Compound, Space group, Functional, Remark, Result
TaGe, P63/mmc, GGA-PBE, without LO-TO splitting, highest optical phonon frequency at Γ 293 cm-1
CrAlWN3, R32, GGA-PBEsol, doubtful: the gap is so narrow that the bands may be crossed or inverted, computed electronic band gap 0.11 eV